Calculated properties

At the QSGW level, zinc aluminate spinel (space group #227) shows a calculated minimum direct band gap of 7.994 eV.